DFT results

With SCAN, we obtain for Pb2SnSTe2 (P-3m1) a harmonic average of the effective mass of holes over crystal directions of 0.095 m₀. With r2SCAN, we obtain for YTa2Ni2 (I4/mmm) (remark: without LO-TO splitting) a highest Γ-point phonon frequency of 246 cm-1.